{"formula": "6H-zinc monosulfide(10-10) surface", "sg": "P6_3mc", "case": "10.8 Å slab", "xc": "r2SCAN meta-GGA", "remark": "doubtful: it includes the strain energy of another functional's geometry", "surface energy [J/m²]": 0.93}
{"formula": "Ga2PAs", "sg": "P3m1", "xc": "PBE0@PBE", "theoretical smallest direct gap [eV]": 2.298, "experiment": "GaP0.5As0.5 (alloy, F-43m): smallest direct gap = 2.04 eV (polycrystal, 1e+17 carriers per cm³, 300 K, electroreflectance)"}
{"formula": "Hf2TaNb2N5", "sg": "Imm2", "xc": "SCAN", "density of states within about 0.4 eV of the Fermi level [states/eV per atom]": 0.350}
{"formula": "InGaSSe", "sg": "P-6m2", "case": "neutral Ga vacancy, 32-atom cell, from the pure elements", "xc": "PBEsol+D3(BJ)", "remark": "doubtful: it includes the strain energy of another functional's geometry", "formation energy [eV]": 3.12}